Compound  Case  Functional  Conduction band minimum below the vacuum level [eV]
indium(I) bromide (InBr)  ultrathin sheet  PW91  2.57